Computed values

When CB electrons in AsF3O (space group P1, no. 1) is calculated with HSE06 with spin–orbit coupling, the (S²σ/τ)_max at T = 300 K is 3.8 ×10¹⁰ W/(m K² s), the (S²σ/τ)_max at T = 600 K is 10 ×10¹⁰ W/(m K² s) and the (S²σ/τ)_max at T = 900 K is 19 ×10¹⁰ W/(m K² s).